First-principles data

We ran HSE06 on ScAsO3 [No. 62] and found that its net magnetization is 0.00 μB per atom.